Simulation summary

## Mn2Ni4Zn3 [P-3m1, #164]
DFT-r2SCAN results
wavelength (dip in reflectance): 420 nm
reflectance (dip in reflectance): 45 %

## Y6Ag5In [Cmmm]
DFT-r2SCAN results
wavelength (dip in reflectance): 410 nm
reflectance (dip in reflectance): 32 %

## Ag4Au3 [Immm, #71]
DFT-r2SCAN results
wavelength (dip in reflectance): 430 nm
reflectance (dip in reflectance): 35 %

## Zr2Au2Zn15 [R-3m]
DFT-r2SCAN results
wavelength (dip in reflectance): 570 nm
reflectance (dip in reflectance): 49 %

## V8Rh [I4/mmm, #139]
DFT-r2SCAN results
wavelength (dip in reflectance): 480 nm
reflectance (dip in reflectance): 54 %

## Sc2SeBr2 [R-3m]
r2SCAN+rVV10 results
wavelength (dip in reflectance): 430 nm
reflectance (dip in reflectance): 3 %

## LiCo5Al6 [Cmmm, #65]
DFT-r2SCAN results
wavelength (dip in reflectance): 390 nm
reflectance (dip in reflectance): 31 %

## SrPd2Bi2 [P2_1/m, #11]
r2SCAN+rVV10 results
wavelength (dip in reflectance): 480 nm
reflectance (dip in reflectance): 30 %

## Ca8AgGa2 [C2/m, #12]
DFT-r2SCAN results
wavelength (dip in reflectance): 600 nm
reflectance (dip in reflectance): 53 %

## Y3PdAu2In3 [P-62m, #189]
DFT-r2SCAN results
wavelength (dip in reflectance): 430 nm
reflectance (dip in reflectance): 42 %

## NdNi2Si2 [I4/mmm, #139]
DFT-r2SCAN results
wavelength (dip in reflectance): 540 nm
reflectance (dip in reflectance): 32 %

## ScZr4Ni5Sn5 [R3m, #160]
DFT-r2SCAN results
wavelength (dip in reflectance): 530 nm
reflectance (dip in reflectance): 44 %

## YIn2 [P6/mmm, #191]
DFT-r2SCAN results
wavelength (dip in reflectance): 440 nm
reflectance (dip in reflectance): 55 %

## SrMgPt2Zn2 [P-3m1, #164]
DFT-r2SCAN results
wavelength (dip in reflectance): 620 nm
reflectance (dip in reflectance): 56 %

## La2Ru2GaSn [Cm, #8]
DFT-r2SCAN results
wavelength (dip in reflectance): 420 nm
reflectance (dip in reflectance): 42 %

## Sc4GaAsTe2 [P2/m]
DFT-r2SCAN results
wavelength (dip in reflectance): 570 nm
reflectance (dip in reflectance): 35 %